Q: What does LDA give for the (11-20) CoOSZn surface in P3m1 (6.9 Å thick layer)?
A: The density of states within about 0.2 eV of the Fermi level is 0.733 states/eV per atom, the spin polarisation near the Fermi level is -86.21 % and the largest spin moment on one atom is 2.382 μB.

Task: estimate the GGA-PBE result for Co3Ge2 in P-6m2.
Answer: density of states within about 0.2 eV of the Fermi level 0.853 states/eV per atom, spin polarisation near the Fermi level -26.44 % and largest spin moment on one atom 0.820 μB

Task: estimate the rev-vdW-DF2 result for a sheet of 1T-Se2Ta (1 monolayer).
Answer: density of states within about 0.2 eV of the Fermi level 0.620 states/eV per atom

Task: estimate the GGA-PBE result for Hf2ZrMoC4 in C2/m.
Answer: density of states within about 0.2 eV of the Fermi level 0.358 states/eV per atom

Task: estimate the GGA-PBE result for HfZrN in Pmn21.
Answer: density of states within about 0.2 eV of the Fermi level 0.436 states/eV per atom

Task: estimate the rev-vdW-DF2 result for the (1 0 0) Ge3IrLa surface in I4mm (8.9 Å thick layer).
Answer: density of states within about 0.2 eV of the Fermi level 0.474 states/eV per atom

Task: estimate the GGA-PBEsol result for the (110) surface of Li3Ag in Fm-3m (6.8 Å film) (remark: doubtful).
Answer: density of states within about 0.2 eV of the Fermi level 0.391 states/eV per atom

Q: What does GGA-PBEsol give for the (10-10) CN2Zr3 surface in P-3m1 (5.6 Å thick layer)?
A: The density of states within about 0.2 eV of the Fermi level is 0.508 states/eV per atom.

Task: estimate the LDA result for the (0 1 0) C5NbTa3Ti surface in Imm2 (4.4 Å thick layer) (remark: doubtful).
Answer: density of states within about 0.2 eV of the Fermi level 0.384 states/eV per atom

Task: estimate the GGA-PBE result for a (0001) film of IrRu (approximately 9 Å in thickness, {0001}-oriented in the parent hexagonal frame, cobalt in place of the outermost iridium).
Answer: density of states within about 0.2 eV of the Fermi level 1.321 states/eV per atom, spin polarisation near the Fermi level -32.43 % and largest spin moment on one atom 1.628 μB

Task: estimate the GGA-PBE result for the (11-20) CTaTi surface in P3m1 (10.7 Å thick layer).
Answer: density of states within about 0.2 eV of the Fermi level 0.808 states/eV per atom

Q: What does rSCAN give for a sheet of NbSTe in R3m (1 monolayer)?
A: The density of states within about 0.2 eV of the Fermi level is 1.090 states/eV per atom.

Task: estimate the GGA-PBE result for the (0 1 0) MoNbSi8W2 surface in Cmmm (11.9 Å thick layer).
Answer: density of states within about 0.2 eV of the Fermi level 0.440 states/eV per atom

Q: What does GGA-PBEsol give for the (1 1 0) ordered Hf0.5Zr0.5C surface in P4/mmm (7.0 Å thick layer)?
A: The density of states within about 0.2 eV of the Fermi level is 0.203 states/eV per atom.

Q: What does PBE+D3(BJ) give for Ag2BiLi4Pb in R3m?
A: The density of states within about 0.2 eV of the Fermi level is 0.198 states/eV per atom.

Task: estimate the GGA-PBEsol result for the (0 0 1) orthorhombic PRuZr surface (3.6 Å thick layer).
Answer: density of states within about 0.2 eV of the Fermi level 0.668 states/eV per atom

Task: estimate the revPBE result for CGe3 in P-6m2.
Answer: density of states within about 0.2 eV of the Fermi level 0.247 states/eV per atom

Task: estimate the GGA-PBEsol result for the (1 1 0) CoRuTaTi surface in P4mm (6.4 Å thick layer).
Answer: density of states within about 0.2 eV of the Fermi level 0.771 states/eV per atom, spin polarisation near the Fermi level 17.33 % and largest spin moment on one atom 0.836 μB

Task: estimate the r2SCAN+rVV10 result for C2NbSi in P6_3mc.
Answer: density of states within about 0.2 eV of the Fermi level 0.385 states/eV per atom

Q: What does r²SCAN give for the (0 1 0) IrMoO5 surface in Amm2 (9.9 Å thick layer)?
A: The density of states within about 0.2 eV of the Fermi level is 0.297 states/eV per atom.

Task: estimate the LDA result for the (1 1 0) CoNi2Pt3 surface in P4/mmm (7.5 Å thick layer).
Answer: density of states within about 0.2 eV of the Fermi level 1.461 states/eV per atom, spin polarisation near the Fermi level -47.33 % and largest spin moment on one atom 1.914 μB

Q: What does RPBE give for the (0 0 1) ordered Al0.5Ga0.5P surface in Pmmn (7.2 Å thick layer) (remark: doubtful)?
A: The density of states within about 0.2 eV of the Fermi level is 0.256 states/eV per atom.

Q: What does GGA-PBE give for a (110) film of AlRh (roughly 8 Å in thickness, outermost Al sites occupied by Fe)?
A: The density of states within about 0.2 eV of the Fermi level is 0.670 states/eV per atom, the spin polarisation near the Fermi level is -24.09 % and the largest spin moment on one atom is 3.191 μB.

Task: estimate the GGA-PBE result for GaMnNi2 in I4/mmm.
Answer: density of states within about 0.2 eV of the Fermi level 0.425 states/eV per atom, mean Fermi velocity 4.816 10⁵ m/s, spin polarisation near the Fermi level 9.66 % and largest spin moment on one atom 3.156 μB
Experiment gives GaMnNi2 (L2_1, Fm-3m) an ordered moment of 2.74 μB (for Mn, extrapolated to 0 K, polarised neutron scattering).